Crystal, Space group, System, Method, Remark, Result
VMoNbS6, -, 2D sheet, r²SCAN+rVV10, -, computed widest gap near the Fermi level 1.113 eV; computed gap between filled and empty levels 0.079 eV
monoclinic In3Se4, C2/m, -, SCAN+rVV10, -, density of states within about 0.2 eV of the Fermi level 0.179 states/eV per atom
orthorhombic Ga4NAs3, Amm2, -, r²SCAN+SOC, -, density of states within about 0.4 eV of the Fermi level 0.109 states/eV per atom
hexagonal ZrAuCu, P-6m2, "(11-20)-oriented surface, slab thickness = 8.9 Å", hybrid DFT (HSE06), doubtful: it includes the strain energy of another functional's geometry, surface energy 1.9 J/m²